Simulation summary

one Au atom on free-standing monolayer 1H-MoSe2 with two neighbouring empty Se columns, where it lands | r2SCAN+rVV10 | Bader charge of Au: -0.39 e | atomic moment of gold by Hirshfeld analysis: 0.04 μ_B | net spin moment: 1 μ_B | shortest Au-Mo distance: 2.52 Å | shortest Au-Se distance: 2.57 Å
HfN in Fm-3m, Au on N's site | r2SCAN meta-GGA | Bader charge on Au: -1.76 e | local magnetic moment on Au: 0.0 μ_B | relaxation volume: 18.8 Å³ | minimum Au-Hf distance: 2.50 Å | minimum Au-N distance: 3.25 Å
Pt (platinum) in Fm-3m, cubic, substitutional Au solute on the Pt site at a coherent (111) twin boundary | r2SCAN meta-GGA | Bader charge of Au at the site nearest the fault plane: 0.03 e | dNN(Au), site closest to fault plane: 2.809 Å | net atomic charge of Au from Bader analysis, far from the fault: 0.04 e | Au nearest-neighbour distance far from the fault plane: 2.802 Å | relaxation volume Ω_rel in the bulk-like region distant from the fault: 1.9 Å³